When Al(C<sub>2</sub>H<sub>5</sub>)<sub>3</sub>Br adsorbed on Al-terminated D023-ZrAl<sub>3</sub>(110) is calculated with rev-vdW-DF2, the shortest bond from adsorbate Br to surface Al is 2.51 Å, the shortest bond from adsorbate C to surface Al is 2.49 Å, the Al-Br bond length within the adsorbate is 2.60 Å, the longest Al-C bond length within the adsorbate is 2.04 Å and the longest C-C bond length within the adsorbate is 1.54 Å.